With r²SCAN, we obtain for Ga-1212 (Sr2YCu2GaO7) an electron effective mass along the c axis of 0.70 m_e, an effective electron mass in the b direction of 0.70 m_e and an electron effective mass me* along the a direction of 44 m_e.
With r2SCAN+rVV10, we obtain for C16H24MnN6O10S4 (P-1) an effective mass mn* for electrons 13° away from [1−10] of 10 m_e and an effective mass mn* for electrons 9° away from [110] of 14 m_e.
Calculations on C6H6ClN (P21/c) with r2SCAN+rVV10 yield an effective electron mass in the b direction of 5.2 m_e, an effective mass mn* for electrons 17° away from [101] of 5.6 m_e and an effective mass of electrons in the [10−1] direction of 29 m_e.
Calculations on the calcium zinc cobalt oxide Ca3ZnCoO6 (C2/c) with r2SCAN+U yield an effective electron mass in the b direction of 7.2 m_e and an electron effective mass perpendicular to the bc plane of 8.7 m_e.
Calculations on double perovskite Ca2GaNbO6 with r²SCAN yield an effective electron mass in the b direction of 2.5 m_e, a me* at 16° from the ab-plane normal of 2.6 m_e and a me* at 16° from a of 5.3 m_e.
Calculations on the yttrium gold tin telluride YAuSnTe3 (P21/m) with r2SCAN+rVV10 yield a me* at 19° from a of 0.24 m_e, an effective electron mass in the b direction of 0.36 m_e and a me* at 19° from the ab-plane normal of 1.7 m_e.
With r2SCAN+rVV10, we obtain for YAuTe2 (Ima2) an electron effective mass me* along the a direction of 0.081 m_e, an effective electron mass in the b direction of 0.17 m_e and an electron effective mass along the c axis of 1.6 m_e.
Calculations on the magnesium zinc titanium oxide MgZnTi2O6 (R3) with r²SCAN yield an in-plane electron effective mass m*ab of 3.0 m_e and an electron effective mass along the c axis of 10 m_e.
With r2SCAN+rVV10, we obtain for C20H28N2O4 (P-1) an electron effective mass at 4° from the b axis of 0.92 m_e, an electron effective mass at 5° from the normal to the bc plane of 5.7 m_e and a me* at 2° from the ab-plane normal of 18 m_e.
With r2SCAN+rVV10, we obtain for C28H20Cl6N4 (P-1) a me* at 2° from a of 0.59 m_e, an effective mass mn* for electrons 22° away from [1−1−1] of 20 m_e and an effective mass mn* for electrons 9° away from [01−1] of 46 m_e.
With r2SCAN+rVV10, we obtain for Ba4PSe2Cl (P2/m) an effective electron mass in the b direction of 0.33 m_e, an effective mass of electrons in the [101] direction of 0.33 m_e and an effective mass of electrons in the [10−1] direction of 1.2 m_e.
Calculations on Li3GaGeO5 (Pna21) with r²SCAN yield an electron effective mass along the c axis of 0.46 m_e, an electron effective mass me* along the a direction of 0.49 m_e and an effective electron mass in the b direction of 0.55 m_e.
With r²SCAN, we obtain for the potassium sodium lead oxide K3NaPb2O6 (C2/m) a me* at 3° from a of 0.37 m_e, an effective electron mass in the b direction of 0.38 m_e and a me* at 3° from the ab-plane normal of 0.52 m_e.
With r2SCAN+rVV10, we obtain for the mercury ruthenium bromide HgRuBr6 (C2/m) an effective mass mn* for electrons 5° away from [101] of 4.0 m_e, an effective mass mn* for electrons 6° away from [10−1] of 7.5 m_e and an effective electron mass in the b direction of 9.0 m_e.
Calculations on CsRa2Ni2F9 (R3m) with r2SCAN+U yield an in-plane electron effective mass m*ab of 8.6 m_e.
Calculations on V2(SO4)3 (C2/c) with r2SCAN+U yield an effective electron mass in the b direction of 3.7 m_e, an electron effective mass me* at 6° from c of 3.8 m_e and an electron effective mass at 6° from the normal to the bc plane of 23 m_e.
With r2SCAN+rVV10, we obtain for Mg(ClO4)2·2H2O (C2/m) an electron effective mass me* at 16° from c of 0.56 m_e, an effective electron mass in the b direction of 0.58 m_e and an electron effective mass at 16° from the normal to the bc plane of 0.61 m_e.
With r²SCAN, we obtain for Na2ErPuO6 (R-3) an in-plane electron effective mass m*ab of 8.2 m_e and an electron effective mass along the c axis of 6.5 m_e.
With r2SCAN+rVV10, we obtain for KNa(SH)2 (C2/m) an effective electron mass in the b direction of 0.36 m_e, an effective mass mn* for electrons 6° away from [10−1] of 0.38 m_e and an effective mass mn* for electrons 16° away from [101] of 0.40 m_e.
With r2SCAN+rVV10, we obtain for Ac2SiBr2 (P-3m1) an in-plane electron effective mass m*ab of 0.31 m_e and an electron effective mass along the c axis of 0.79 m_e.
Calculations on CrNbO4 (chromium orthoniobate) (Pbcn) with r2SCAN+U yield an electron effective mass along the c axis of 1.2 m_e, an electron effective mass me* along the a direction of 1.2 m_e and an effective electron mass in the b direction of 1.6 m_e.
With r²SCAN, we obtain for Ac2Ti2O5S2 (I4/mmm) an in-plane electron effective mass m*ab of 0.64 m_e.
Calculations on the sodium lanthanum actinium sulfide Na2LaAcS4 (P2/m) with r2SCAN+rVV10 yield an effective mass mn* for electrons 2° away from [10−1] of 0.58 m_e, an effective electron mass in the b direction of 0.74 m_e and an effective mass mn* for electrons 2° away from [101] of 0.76 m_e.
Calculations on Li3RhO3 (R-3) with r²SCAN yield an in-plane electron effective mass m*ab of 4.0 m_e and an electron effective mass along the c axis of 4.6 m_e.